DFT results

## monoclinic ZnMg₅Hg₂Cd₂Se₁₀ in Pm
HSE06 results
remark: doubtful: it includes the strain energy of another functional's geometry
energy relative to the composition-weighted average of CdHgZn₃Se₅ and CdHgMg₃Se₅ in their R3m forms: 2.483 meV/atom